Computed values

Cl* on Al-terminated Ni2Al3(10-11) (* = surface-bound atom) was studied in rev-vdW-DF2, where its ΔZPE of adsorption equals 0.02 eV, its net charge of the adsorbed species by Bader analysis equals -0.88 e, its ΔWF on adsorption, 1.21 nm² per adsorbate equals 0.19 eV and its highest adsorbate normal-mode frequency (harmonic approximation) equals 223 cm^-1. Within rev-vdW-DF2, CH3Cl adsorbed on Al-terminated D023-ZrAl3(110) is found to have a ΔZPE of adsorption of 0.02 eV, a net charge of the adsorbed species by Bader analysis of -0.07 e, a ΔWF on adsorption, 1.47 nm² per adsorbate of -0.40 eV and a highest adsorbate normal-mode frequency (harmonic approximation) of 3092 cm^-1. Within rev-vdW-DF2, CH3N(CH3)CH2CHNCH3 adsorbed on the (100) facet of NiAl with Al as the terminating layer is found to have a ΔZPE of adsorption of 0.08 eV, a net charge of the adsorbed species by Bader analysis of -1.72 e, a ΔWF on adsorption, 1.0 nm² per adsorbate of -1.20 eV and a highest adsorbate normal-mode frequency (harmonic approximation) of 3033 cm^-1.